First-principles data

bare Cu(111), surface Cu atom (bonded to 9 Cu, and to N of the adsorbate; 0.2 Å above the adsorbate-free surface's top heavy atom) beside reacted (3-dimethylaminopropyl)dimethylindium (split into C6H15InN (on Cu) and CH3 (on Cu)), coverage 1.14 per nm² / r2SCAN on r2SCAN+rVV10 geometries (remark: other products may be lower) / Bader charge on Cu in the ground state 0.15 e / QTAIM charge of Cu in the presence of the core hole, including the hole's charge 0.65 e